Computed values

| crystal | symmetry | functional | bulk modulus B [GPa] |
|---|---|---|---|
| Bi2CdO6 | P-31m | r2SCAN+rVV10 | 58 |
| MgAuCd | P-62m, No. 189 | r²SCAN | 76 |